Q: What does ωB97X-D3(BJ) give for gaseous Ir(SiH3)(CO)3⁻ (doublet, anion of: tricarbonyl(silyl)iridium)?
A: The zero point energy (ZPE) is 1.339 eV.

Q: What does ωB97X-D3(BJ) give for gaseous Ni(MeCp)2 (name: bis(methylcyclopentadienyl)nickel)?
A: The zero point energy (ZPE) is 6.097 eV.

Task: estimate the ωB97X-D3(BJ) result for gaseous SnOBr (name: bromooxotin).
Answer: zero point energy (ZPE) 0.059 eV

Task: estimate the ωB97X-D3(BJ) result for gaseous Ni(CO)3(PMe3)⁻ (doublet, anion of: tricarbonyl(trimethylphosphine)nickel) (remark: the ion is at best metastable).
Answer: zero point energy (ZPE) 3.720 eV